Computed values

## AgNi2VS4 (P-42m), uniaxial strain ε = +1.2% along [110]
PBEsol results
remark: without LO-TO splitting
highest phonon wavenumber at q = 0 (without LO–TO splitting): 446 cm^-1

## I8BrCl3 (P1), -2.25% biaxial strain parallel to (100)
r²SCAN+D3(BJ) results
atomic volume: 39.4 Å3/atom

## Lu2Sc2S4Br3Cl (Fmm2)
r²SCAN+D3(BJ) results
CBM effective mass: 1.65 m_e

## Co3IrSb4TeSe3 (R3)
PBEsol results
atomic volume: 18.5 Å3/atom

## LuTiGe (P4/nmm)
WC results
N(E) within ~0.2 eV of EF: 0.850 states/eV per atom

## ZnIrF6 (R-3)
LDA results
N(E) within ~0.2 eV of EF: 0.849 states/eV per atom
DOS spin polarization near EF: -94.61 %
maximum local spin moment: 0.476 Bohr magnetons

## VMn3Ga2C2 (P3m1)
PET-OMat-S (machine-learned potential) results
bulk elastic modulus: 159 GPa

## CsK2TlCl4 (P2/m)
r²SCAN+SOC results
CBM effective mass: 0.94 m_e

## Rb2K3NaO2Te (Pmm2)
r²SCAN+D4 results
calculated energy band gap: 0.87 eV

## Mg2BeTe3 (Cc)
HSE06 results
minimum optical phonon frequency ω_min at the Γ point (imaginary modes negative): 49.77 cm^-1

## Bi2ZrO5 (Cmc21)
PET-OMat-S (machine-learned potential) results
bulk elastic modulus: 21 GPa

## Na3Tl2Br5 (C2/m)
HSE06 results
remark: doubtful
CBM effective mass: 0.68 m_e

## Zn3Mg (P63/mmc)
rMS-RPBEl results
N(E) within ~0.2 eV of EF: 0.233 states/eV per atom

## NiCu3 (Pmmm)
MS1 results
N(E) within ~0.2 eV of EF: 0.516 states/eV per atom
Fermi-surface average of vF: 4.789 10⁵ m/s

## InAlSb2 (R3m), -1.5% biaxial strain in the (0001) plane
LDA results
ΔE vs. the undeformed cell: 4.821 meV atom⁻¹
half-trace of the in-plane stress tensor (compression negative): -1.690 GPa

## InCdSb (P63mc)
PET-MAD-S 1.6 (machine-learned potential) results
atomic volume: 28.0 Å3/atom

## Rb4Na2PAs (P-6m2)
r²SCANh results
atomic volume: 34.8 Å3/atom

## CdHgZn6Te8 (P3m1)
r²SCAN results
minimum optical phonon frequency ω_min at the Γ point (imaginary modes negative): 15.69 cm^-1

## Y2ZrScP2 (Immm), +1.6% (001) biaxial strain, out-of-plane dimension fixed
PET-OMAD-S (machine-learned potential) results
ΔE vs. the undeformed cell: 7.023 meV atom⁻¹
half-trace of the in-plane stress tensor (compression negative): 3.336 GPa

## MgCd2F6 (P-31m)
r²SCAN+rVV10 results
hole effective mass (harmonic mean over directions): 1.826 m_e

## HgB2C8N8 (P-3m1)
HSE06+D3(BJ) results
atomic volume: 16.5 Å3/atom

## Rb2TiCl4Br2 (I4/m), at the lattice parameters of Rb2ZrCl4Br2
PET-OMat-S+D3(BJ) (machine-learned potential) results
remark: without LO-TO splitting
highest phonon wavenumber at q = 0 (without LO–TO splitting): 324 cm^-1

## Nb6MoPt (Pm-3)
PBEsol results
N(E) within ~0.2 eV of EF: 1.040 states/eV per atom
polycrystalline shear modulus in the Voigt-Reuss-Hill approximation: 81.37 GPa
E_VRH: 216.7 GPa
elastic stiffness constant C11: 372.0 GPa
elastic stiffness constant C12: 135.4 GPa
elastic stiffness constant C44: 63.10 GPa

## Lu2B3C (Imm2)
PBEsol results
formation enthalpy: -0.66 eV per atom

## Ca3BeN2O (P4/mmm)
PBEsol results
Debye temperature ΘD from the average sound velocity: 567.7 K

## Sc3Zn2Ga (P-3m1), -0.8% biaxial strain parallel to (0001)
r²SCAN results
N(E) within ~0.2 eV of EF: 0.673 states/eV per atom
ΔE vs. the undeformed cell: 1.621 meV atom⁻¹
half-trace of the in-plane stress tensor (compression negative): -1.741 GPa

## Ti3Mo2Pt (P4/mmm), at 2 GPa
HISS results
remark: without LO-TO splitting
highest phonon wavenumber at q = 0 (without LO–TO splitting): 318 cm^-1

## beta-SeO2 (Pmc21), -1.6% biaxial strain parallel to (001)
PBE0 results
calculated energy band gap: 6.07 eV

## ScZrN (P-6m2)
PBEsol results
minimum optical phonon frequency ω_min at the Γ point (imaginary modes negative): 45.45 cm^-1

## Ti2VSi3 (Amm2), -0.8% biaxial strain parallel to (100)
PBEsol results
remark: without LO-TO splitting
highest phonon wavenumber at q = 0 (without LO–TO splitting): 413 cm^-1

## Rb2MnI5Br (I4mm)
r²SCAN+rVV10 results
N(E) within ~0.2 eV of EF: 0.327 states/eV per atom
DOS spin polarization near EF: 35.18 %
maximum local spin moment: 3.657 Bohr magnetons

## BaZnMgTe3 (Cmcm)
r²SCAN results
remark: without LO-TO splitting
highest phonon wavenumber at q = 0 (without LO–TO splitting): 289 cm^-1